According to r2SCAN, the (110) surface of TaNbSi in Fmmm (6.6 Å film) has a nearest-neighbor distance averaged over all atoms of 2.607 angstrom, a slab thickness between the outermost nuclei of 4.886 angstrom and a smallest interatomic separation of 2.572 angstrom.
At the SevenNet-0 (machine-learned potential) level, Ti4Au4AlIn3 in Imm2 shows a V/N of 18.0 Å³/atom.